Computed values

formula, case, theory, remark, reaction energy of the ligand's uptake [eV]
β-ZrF4(-111), "reaction Zr(C2H5)2* + F* + C2H6(g) → Zr(C2H5)3* + HF(g) at a top Zr atom (originally bonded to 6 F), 1.80 nm² cell", rev-vdW-DF2//r²SCAN+rVV10, not checked against measurements, 3.00
fivefold site on the (01-12) surface of GaF3, "reaction Ga* + F* + Htfac(g) → Ga(tfac)* + HF(g) (tfac = trifluoroacetylacetonate) at a top Ga atom (originally bonded to 5 F), surface unit cell of 2.01 nm²", RPBE//r²SCAN+rVV10, not checked against measurements, 0.42
fluorinated m-ZrO2(-111) with 18.0 F/nm², "reaction ZrCl* + F* + HCl(g) → ZrCl2* + HF(g) at a top Zr atom (originally bonded to 6 F; already out on the surface, 6.4 Å from its lattice site), reconstructed surface, 1.33 nm² cell", rev-vdW-DF2//r²SCAN+rVV10, "not checked against measurements; the surface has many rebuilt forms, and lower ones may exist; the surface is metastable, as it has a lower form", 0.27
α-AlF3(01-12) at its sixfold site, "reaction AlI2* + F* + SiI4(g) → AlI3* + SiFI3(g) at a top Al atom (originally bonded to 6 F), 1.92 nm² cell", r²SCAN+rVV10, not checked against measurements; a state may be metastable, 1.68